compound  space group  case  method  mean distance from C to 4 Al neighbours (for the defect's C, 64-site cell, one k-point) [Å]
zinc-blende AlAs  F-43m  C on As's site, charge -1, Td symmetry  PBEsol at r2SCAN's lattice  2.022